Calculated properties

amorphous InGaZnO4 cooled from the melt at 3 K/ps, H atom (neighbours Zn at 1.64 Å (which has 3 O), In at 2.17 Å (5 O); nearest O at 2.58 and 2.75 Å) at an O vacancy holding one H (charge 0; as H on metal; the missing O was bonded to 2 In, 1 Ga and 1 Zn; nearest metals Zn at 1.9 Å, Ga at 1.9 Å, In at 2.0 Å, In at 2.4 Å and Zn at 3.2 Å)
functional: r²SCAN
remark: a learned potential made the glass; it may ionize in a larger cell; this form is never the stable one in HSE06
local s spin magnetization inside the PAW sphere: 0.049 electrons